Calculated properties

Task: estimate the DFT-r2SCAN result for Sc₁₅WRu₈OsPt₇ [R3m].
Answer: total magnetic moment per atom 0.0 μB/atom

Q: What does DFT-r2SCAN give for BaRh₂SiAs [Cmcm]?
A: The total magnetic moment per atom is 0.0 μB/atom.

Task: estimate the HSEsol result for CdZnSi₂As₄ [I4̄2m].
Answer: total magnetic moment per atom 0.0 μB/atom

Task: estimate the DFT-r2SCAN result for LaNd2O4 [R-3m] (remark: 4f moments left out; the magnetic order is undecided).
Answer: total magnetic moment per atom 0.1 μB/atom